Calculated properties

Within hybrid DFT (HSE06), tetragonal B<sub>7</sub>NP<sub>6</sub> in I-4m2 (-2.4% strain applied along the [001] axis) is found to have a theoretical min. direct gap of 1.190 eV, an energy difference ΔE with respect to the unstrained lattice of 7.089 meV/atom and an axial stress under uniaxial loading (tensile positive) of -8.671 GPa.
monoclinic Cs<sub>2</sub>PbZn<sub>2</sub>Se<sub>4</sub> in C2/m (lattice fixed to that of Cs<sub>2</sub>PbZn<sub>2</sub>S<sub>4</sub>) was studied in M11, where its theoretical min. direct gap equals 6.567 eV.
Within PBE0, CdGeP<sub>2</sub> chalcopyrite (ε<sub>biax</sub> = +1% in the (001) plane, all other strains zero) is found to have a theoretical min. direct gap of 2.180 eV, an energy difference ΔE with respect to the unstrained lattice of 2.339 meV/atom and a mean in-plane stress (negative in compression) of 1.636 GPa. Experiment gives unstrained CdGeP2 (chalcopyrite, I-42d) a band gap of 1.72 eV.
Within EV93, hexagonal LiMgSb in P6<sub>3</sub>mc is found to have a theoretical min. direct gap of 1.685 eV.
tetragonal CuIn<sub>2</sub>AsTe<sub>2</sub> in I-4m2 was studied in hybrid DFT (HSE06), where its theoretical min. direct gap equals 0.585 eV.
monoclinic CaBiSe<sub>3</sub> in C2/m was studied in DFT (LDA), where its theoretical min. direct gap equals 1.232 eV.
tetragonal CdIn<sub>2</sub>S<sub>4</sub> in I-42m ([001]–[100] shear strain: +4.5%) was studied in DFT (LDA), where its theoretical min. direct gap equals 1.088 eV. In the lab, unstrained CdIn2S4 (Fd-3m) shows a smallest direct gap of 2.62 eV (300 K, absorption).
Within DFT (LDA), rhombohedral InAl<sub>3</sub>AsSb<sub>3</sub> in R3m (lattice fixed to that of InAl<sub>3</sub>PSb<sub>3</sub>) is found to have a theoretical min. direct gap of 0.681 eV.
Within hybrid DFT (HSE06), orthorhombic Ca<sub>4</sub>SeTe<sub>3</sub> in Cmmm (+1.5% strain applied along the [010] axis) is found to have a theoretical min. direct gap of 2.365 eV.
Within hybrid DFT (HSE06), tetragonal Ga<sub>4</sub>BSb<sub>5</sub> in I-4m2 is found to have a theoretical min. direct gap of 0.503 eV.
cubic ZrMnCoGe in F-43m ((001) biaxial strain, ε = -3%) was studied in B3LYP+SOC, where its theoretical min. direct gap equals 1.566 eV, its energy difference ΔE with respect to the unstrained lattice equals 29.15 meV/atom and its mean in-plane stress (negative in compression) equals -11.56 GPa.
AlB3N4 in P-4m2 (at 12 GPa) was studied in DFT-PBEsol, where its theoretical min. direct gap equals 3.326 eV.
Within DFT (r2SCAN), MgAs2O6 in C2/m (on the lattice of MgV2O6) is found to have a theoretical min. direct gap of 2.704 eV.
Within hybrid DFT (HSE06), monoclinic MgY<sub>2</sub>F<sub>8</sub> in C2/m is found to have a theoretical min. direct gap of 9.590 eV.
monoclinic Bi<sub>2</sub>Si<sub>2</sub>O<sub>7</sub> in C2/m (at a pressure of 12 GPa) was studied in hybrid DFT (HSE06), where its theoretical min. direct gap equals 4.121 eV.
orthorhombic AgTlSe in Pnma was studied in hybrid DFT (HSE06), where its theoretical min. direct gap equals 1.212 eV.
Within HSE06+D3(BJ), monoclinic W<sub>2</sub>TiS<sub>5</sub>Te in Cm is found to have a theoretical min. direct gap of 0.768 eV.
tetragonal AuAlSe<sub>2</sub> in I-42d (lattice fixed to that of AgAlSe<sub>2</sub>) was studied in evGW@r2SCAN, where its theoretical min. direct gap equals 1.198 eV.
Sr2Li2HfSe5 in C2/m (-1.5% biaxial strain in the (001) plane, other dimensions held) was studied in DFT-PBEsol, where its theoretical min. direct gap equals 0.795 eV.
trigonal Bi<sub>2</sub>STeI<sub>2</sub> in P3m1 was studied in DD-RSH-CAM, where its theoretical min. direct gap equals 1.841 eV.
orthorhombic LaBiAl<sub>2</sub>O<sub>6</sub> in Imm2 (+3% strain along [100], no Poisson relaxation) was studied in RS-DDH+SOC, where its theoretical min. direct gap equals 5.014 eV.
Within hybrid DFT (HSE06), orthorhombic Rb<sub>2</sub>NaAgTiSe<sub>4</sub> in C222 (at a pressure of 8 GPa) is found to have a theoretical min. direct gap of 1.947 eV.
Al4PAs3 in Amm2 (at 6 GPa) was studied in hybrid DFT (HSE06), where its theoretical min. direct gap equals 1.976 eV.
Within hybrid DFT (HSE06), rhombohedral SrCaS<sub>2</sub> in R-3m ((10-10) biaxial strain, ε = +3%) is found to have a theoretical min. direct gap of 4.080 eV.